First-principles data

Cs<sub>2</sub>Cu<sub>2</sub>MgBr<sub>6</sub> in C2/m, monoclinic was studied in r2SCAN+rVV10, where its electron mass (along b) equals 0.26 m_e, its electron mass (along a) equals 0.26 m_e and its electron mass (normal to the ab plane) equals 0.37 m_e.